DFT results

## CaTiO₃ in Pm-3m, no. 221, on the lattice of PbTiO3
MACE-MPA-0 (machine-learned potential) results
min. optical phonon freq. at Γ (imag. as negative): -185.7 cm-1

## KHfAsCl₂ in P-6m2, no. 187
PET-OMat-S (machine-learned potential) results
min. optical phonon freq. at Γ (imag. as negative): 67.47 cm-1